Calculated properties

| Formula | Space group | Case | Theory | ΔEf [eV per atom] | experimental value |
|---|---|---|---|---|---|
| CuTaS3 | Pnma | - | r2SCAN+rVV10 | -0.92 | - |
| ZrSe3 | P21/m | - | vdW-DF-cx | -1.10 | - |
| TiNiGa | P-62m | - | DFT-r2SCAN | -0.58 | - |
| AgIn3As2Se2 | P-4m2 | - | HSE06+D3 | -0.38 | - |
| Zn2MnTa2O8 | C2/c | - | DFT-r2SCAN | -2.50 | - |
| SmCrGeO5 | Pbam | - | r2SCAN+U | -2.77 | - |
| ScTaC | P-3m1 | - | DFT-r2SCAN | -0.63 | - |
| RhSn2 | Fm-3m | - | DFT-r2SCAN | -0.40 | - |
| Sr2Ta2O7 | Cmcm | - | DFT-r2SCAN | -3.34 | - |
| SrIr4Bi12 | Im-3 | - | r2SCAN+rVV10 | -0.17 | - |
| V6MnGe | Pmna | - | DFT-r2SCAN | -0.23 | - |
| Ca16SnGe15N32 | I-4 | - | r2SCANh | -0.78 | - |
| NaMg32Pt16Sn15 | Fmm2 | - | DFT-PBEsol | -0.55 | - |
| NaLiZnTe2 | P3m1 | - | r2SCAN+rVV10 | -0.90 | - |
| Ni16SnSi15O48 | P1 | - | r2SCAN+U | -2.28 | - |
| Sc2W3O12 | Pbcn | - | DFT-HSE06 | -2.67 | formation enthalpy = -4657 kJ/mol, or -2.839 eV/atom |
| beta-AgVO3 | Cm | - | r2SCAN+rVV10 | -1.90 | - |
| Pd4Te3I4 | P-1 | - | HSE06+D3 | -0.34 | - |
| Al2GeI8 | C2/m | - | r2SCAN+rVV10 | -0.62 | - |
| ScMgMo | P4/nmm | - | DFT-r2SCAN | -0.03 | - |
| La5Sn2Ge | Pbam | - | r2SCAN+rVV10 | -0.85 | - |
| Ba8InRh7F40 | P-1 | - | DFT-r2SCAN | -2.91 | - |
| Hf7Ta | P-6m2 | spin-unpolarized | DFT-r2SCAN | 0.07 | - |
| Sc3Ni4Al | R-3m | - | DFT-r2SCAN | -0.52 | - |
| SrSi7N10 | Pc | - | PBE0 | -1.21 | - |
| Sc6IrSb2 | P-62m | - | r2SCAN+rVV10 | -0.88 | - |
| MnNi6Zn | P4/mmm | - | DFT-r2SCAN | -0.15 | - |
| BaCu6As2 | P4/mmm | - | DFT-r2SCAN | -0.33 | - |
| SrSc2O4 | Cmcm | - | DFT-r2SCAN | -3.62 | - |
| CeAl4 | I4/mmm | - | DFT-r2SCAN | -0.34 | CeAl4 (phase not stated): formation enthalpy = -39 kcal/mol (298 K) |
| SnVO4 | P-1 | - | r2SCAN+U | -2.17 | - |
| Mg2GeSiN4 | I-4 | - | DFT-r2SCAN | -1.02 | - |